1. BeP₂ (space group P2₁/c), (001) surface plane, 6.9 Å film: HSEsol electron affinity 3.7 eV